First-principles data

ωB97M-V//ωB97X-D3(BJ) gives gaseous MoCpMe(CO) (name: carbonyl(cyclopentadienyl)(methyl)molybdenum) (remark: a ground state's spin is unsure) a Mo 4d share of the orbital emptied by vertical ionization of 69 %, a C 2p share of the orbital emptied by vertical ionization of 19 %, a O 2p share of the orbital emptied by vertical ionization of 10 % and a root-mean-square radius of the orbital emptied by vertical ionization of 1.7 Å.

ωB97M-V//ωB97X-D3(BJ) gives gaseous MoI2 (name: molybdenum diiodide) a Mo 4d share of the orbital emptied by vertical ionization of 53 %, a I 5p share of the orbital emptied by vertical ionization of 46 % and a root-mean-square radius of the orbital emptied by vertical ionization of 2.1 Å.

ωB97M-V//ωB97X-D3(BJ) predicts that gaseous Mo(PhEt)(CO)2 (name: dicarbonyl(ethylbenzene)molybdenum) has a Mo 4d share of the orbital emptied by vertical ionization of 74 %, a C 2p share of the orbital emptied by vertical ionization of 13 %, a O 2p share of the orbital emptied by vertical ionization of 10 % and a root-mean-square radius of the orbital emptied by vertical ionization of 1.7 Å.

ωB97M-V//ωB97X-D3(BJ) gives gaseous MoOCl(OMe) (name: chloro(methoxo)oxomolybdenum) a Mo 4d share of the orbital emptied by vertical ionization of 65 %, a Cl 3p share of the orbital emptied by vertical ionization of 16 %, a O 2p share of the orbital emptied by vertical ionization of 14 % and a root-mean-square radius of the orbital emptied by vertical ionization of 1.6 Å.

ωB97M-V//ωB97X-D3(BJ) gives gaseous MoCp(CO)2(NO) (name: dicarbonyl(cyclopentadienyl)(nitrosyl)molybdenum) a Mo 4d share of the orbital emptied by vertical ionization of 62 %, a C 2p share of the orbital emptied by vertical ionization of 19 %, a O 2p share of the orbital emptied by vertical ionization of 15 % and a root-mean-square radius of the orbital emptied by vertical ionization of 1.8 Å.

ωB97M-V//ωB97X-D3(BJ) gives gaseous MoMeF (name: fluoro(methyl)molybdenum) a Mo 4d share of the orbital emptied by vertical ionization of 46 %, a Mo 5s share of the orbital emptied by vertical ionization of 39 %, a C 2p share of the orbital emptied by vertical ionization of 5 %, a share of the orbital emptied by vertical ionization that lies outside the free atoms' occupied shells of 5 % and a root-mean-square radius of the orbital emptied by vertical ionization of 1.6 Å.

ωB97M-V//ωB97X-D3(BJ) gives gaseous Mo(NtBu)Br2 (name: dibromo(tert-butylimido)molybdenum) a Mo 4d share of the orbital emptied by vertical ionization of 67 %, a Br 4p share of the orbital emptied by vertical ionization of 31 % and a root-mean-square radius of the orbital emptied by vertical ionization of 1.7 Å.

ωB97M-V//ωB97X-D3(BJ) predicts that gaseous MoO2Br (name: bromodioxomolybdenum) has a Mo 4d share of the orbital emptied by vertical ionization of 58 %, a O 2p share of the orbital emptied by vertical ionization of 19 %, a Mo 5s share of the orbital emptied by vertical ionization of 15 %, a share of the orbital emptied by vertical ionization that lies outside the free atoms' occupied shells of 5 % and a root-mean-square radius of the orbital emptied by vertical ionization of 1.4 Å.